Calculated properties

| crystal | symmetry | system | functional | remark | result |
|---|---|---|---|---|---|
| MgMnBi2S4Br2 | C2/m | - | HISS | not the ground state | hole mass (harmonic mean over directions) 0.889 m_e; largest spin moment on one atom 4.609 μB |
| (100) Cs3AgF4 surface | Immm | 4.0 Å slab | HSE06 | - | surface energy 0.12 J/m2 |
| FeSO4 | Pmn21 | (100) surface, 11.9 Å film | PBEsol | not the ground state | surface energy 0.39 J/m2 |
| Mg3CdHgSeTe4 | P1 | - | GLLB-SC | - | hole mass (harmonic mean over directions) 0.420 m_e |
| Ca2AgCu4As3 | P-4m2 | neutral Cu-on-As antisite (4-fold site), 30-atom cell | r²SCAN+D4 | - | density of states within about 0.4 eV of the Fermi level 0.279 states/eV per atom |
| Mo2SeTe3 | Cm | sheet, 1 layer | HISS | - | computed smallest direct gap 1.616 eV; hole mass (harmonic mean over directions) 0.562 m_e |
| Hf3VN4 | Pm-3m | - | HSE06 | not the ground state | magnetic moment 0.28 μB/atom |
| Zr8Zn4InGa3 | Immm | - | MACE-MPA-0 (machine-learned potential) | doubtful | energy of mixing from Zr2ZnIn and Zr2ZnGa in the I4/mmm structure 2.763 meV/atom |
| LaCoN3 | C2/m | - | DD-r²SCANH | - | computed widest gap near the Fermi level 1.347 eV; computed gap between filled and empty levels 1.347 eV |
| (100) Rb5H3Cl2 surface | C2/m | 6.2 Å slab | HSE03 | - | ionization potential 3.99 eV |
| 211 MAX phase Ta2AlC | - | Ir-on-Ta substitution, 1 out of 16 | r2SCAN | - | lattice constant a 3.080 Å; lattice constant c 13.82 Å; mean distance from the doped site to its 3 nearest neighbours 2.288 Å; change in volume per atom -0.671 % |
| (001) Ti2Ni3 surface | Cmcm | 6.4 Å slab | r2SCAN | - | density of states within about 0.2 eV of the Fermi level 0.794 states/eV per atom |
| RbVSe2 | Fddd | - | PBEsol+DMFT | - | largest lasting moment of a d shell in the paramagnet 0.977 μB; largest instantaneous moment of a d shell 1.960 μB |
| InGa6AlN8 | F-43m | neutral Ga vacancy, 32-atom cell | PBEsol | doubtful: the moment doesn't fit the electron count, so bands are partly filled on this k-mesh | net spin moment of the cell 0.888 μB; largest spin moment on one atom 0.336 μB |
| CaNiN (calcium nickel nitride) | P42/mmc | Co-on-Ni substitution, 1 out of 8 | r²SCAN+rVV10 | - | density of states within about 0.4 eV of the Fermi level 0.438 states/eV per atom; spin polarisation near the Fermi level 7.70 %; largest spin moment on one atom 1.204 μB |
| YGaF6 | Fm-3m | neutral vacant Ga site, supercell size: 32 atoms, reference: pure elements | r2SCAN | - | formation energy 16.58 eV |
| Ta3ReSe8 | Imm2 | neutral Re-on-Ta antisite defect (site 2 of 2), 24-atom simulation cell | rev-vdW-DF2 | doubtful: the average over energy may be far from the value at the Fermi level itself, and can even change the other way | density of states within about 0.4 eV of the Fermi level 0.182 states/eV per atom |
| Au3VSe4 | P-43m | Sb-on-Se substitution, 1 out of 16 | PBEsol | - | substitution energy 0.81 eV |
| Au3Al2 | Pnma | - | r2SCAN | - | density of states within about 0.4 eV of the Fermi level 0.218 states/eV per atom |
| PtCu6 | R-3 | - | r2SCAN | - | density of states within about 0.4 eV of the Fermi level 0.312 states/eV per atom |
| (100) YPd2Si2 surface | I4/mmm | 6.1 Å slab | r2SCAN | - | mean distance to the nearest neighbour 2.524 Å; distance between the film's outermost nuclei 4.422 Å; shortest distance between two atoms 2.369 Å |
| Ru3RhAl4 | I4/mmm | (100) surface, 4.2 Å film | PBEsol | - | computed band gap 0.00 eV |
| Tl2CO3 (thallium(I) carbonate) | C2/m | (001)-oriented surface, 19.2 Å slab | r2SCAN | - | ionization potential 5.78 eV |
| (110) HfCrFeAl surface | F-43m | 4.3 Å slab | LDA | doubtful: it includes the strain energy of another functional's geometry | surface energy 2.50 J/m2 |
| Ca6TaO8 | I4/mmm | F-on-O substitution (6-fold site), 1 out of 16 | r2SCAN | - | density of states within about 0.4 eV of the Fermi level 0.338 states/eV per atom |
| CrAl2 | - | (001)-cut slab, approximately 12 Å thick, with In on the outermost Al sites | HSEsol | - | density of states within about 0.2 eV of the Fermi level 0.364 states/eV per atom; spin polarisation near the Fermi level -9.63 %; largest spin moment on one atom 3.610 μB |
| Ga4N3As | Pm | neutral vacant As site (site 1 of 2), 32-atom simulation cell | WC | - | density of states within about 0.4 eV of the Fermi level 0.070 states/eV per atom |
| La4SbN2 | P21/m | - | HISS | - | density of states within about 0.4 eV of the Fermi level 0.463 states/eV per atom |
| Hf4GeC2P | P-6m2 | - | PBEsol | - | lowest optical phonon at the zone centre (negative if imaginary) 72.48 cm⁻¹ |
| NaLa2TlTe4 | P2/m | neutral Cu in an interstitial position, 32-atom simulation cell | vdW-DF3-opt2 | - | computed widest gap near the Fermi level 0.848 eV; computed gap between filled and empty levels 0.000 eV |
| Ta2CN | P-6m2 | P-on-C substitution, 1 out of 8 | HSE06 | - | substitution energy 0.26 eV |
| CdAl4As4Se | R3m | - | PBEsol | - | lowest optical phonon at the zone centre (negative if imaginary) 35.04 cm⁻¹ |